At the DFT-r2SCAN level, C substituting for Si at the Σ5 (310)[001] symmetric tilt grain boundary in fluorite NiSi2 (one solute atom per 0.92 nm²) (remark: not checked against measurements) shows a segregation energy from a substitutional site in bulk NiSi2 (negative if bound) (most stable site) of -2.12 eV.